First-principles data

Within r²SCAN+rVV10, orthorhombic Ba2PbBi2 (space group Immm) is found to have a formation enthalpy of -0.9 eV per atom.
triclinic Mg2V2O7 was studied in DFT-r2SCAN, where its shear modulus equals 44 GPa and its modulus of elasticity equals 113 GPa.
orthorhombic Pb27Sn8MoTe36 (space group Pmm2) was studied in r²SCAN+rVV10 (remark: the magnetic order is undecided), where its largest atomic magnetic moment equals 2.80 Bohr magnetons, its net magnetization equals 0.02 T, its absolute value of the spin polarization at E_F equals 87 % and its ferromagnetic stabilization energy relative to the lowest competing magnetic order equals 1 meV per magnetic atom.
triclinic CuSi23O48 (space group P1) was studied in DFT-HSE06, where its computed lowest direct bandgap equals 2.05 eV.
the rhombohedral Au8Sn3(01-12) surface (space group R-3c) was studied in DFT-r2SCAN, where its work function φ equals 4.7 eV.
Within r²SCAN+rVV10, SrInBi (space group P4/nmm) is found to have a bulk elastic modulus of 25 GPa.
spinel Dy2CdS4 was studied in r²SCAN+rVV10, where its atomic volume equals 25 Å3/atom.
Within r²SCAN+D4, orthorhombic Mo5Te2Se6 (space group Cmce) is found to have an atomic volume of 22 Å3/atom.
Within DFT-HSE06, orthorhombic Sb3AsS6 (space group Pmc21) is found to have a computed lowest direct bandgap of 1.47 eV and a computed band gap with SOC of 1.43 eV.
rhombohedral Sr2Mg2Al15 (space group R-3m) was studied in DFT-r2SCAN, where its mass per unit volume equals 2.83 g/cm^3, its decomposition energy (negative if stable) equals 27 meV/atom, its cohesive energy per atom equals 3.32 eV per atom and its electronic DOS g(E_F) equals 0.34 per eV per atom.
Within r²SCAN+rVV10, the (100) surface of AgAl5O8 (space group F-43m) is found to have a valence band maximum below the vacuum level of 3.8 eV.
Within the study of doping limits (r²SCAN, against HSE06's band edges), trigonal BaMg2Sb2 (space group P-3m1) is found to have an n-type Fermi-level pinning position below the conduction band edge of -0.522 eV and a p-type doping limit above the VBM of -0.17 eV.